Calculated properties

amorphous In-Ga oxide (In:Ga = 2:1), O atom (bonded to 2 In and 1 Ga; 3.31 Å from the defect) at interstitial H (charge -1; as a hydroxyl; nearest metals In at 2.5 Å, In at 2.6 Å, In at 2.7 Å, Ga at 2.8 Å and Ga at 3.1 Å); HSE06 on r2SCAN geometries (remark: such values missed their lab check; a learned potential made the glass; metals trap two of the electrons, and in HSE06 such forms are almost never as stable as charge +1; includes a lasting rearrangement of the glass); electric quadrupole coupling constant C_Q of the O-17 nucleus: 5.95 MHz
amorphous oxide with a metal composition of In:Ga:Zn = 2:1:3, Ga atom (bonded to 4 O; 2.77 Å from the defect) at interstitial H (charge +1; as a hydroxyl; nearest metals Zn at 2.3 Å, Zn at 2.5 Å, Zn at 2.5 Å, Zn at 2.6 Å and Ga at 2.8 Å); r²SCAN (remark: such values missed their lab check; a learned potential made the glass); ⁷¹Ga NMR quadrupolar coupling parameter C_Q: 16.6 MHz; quadrupole asymmetry parameter η: 0.63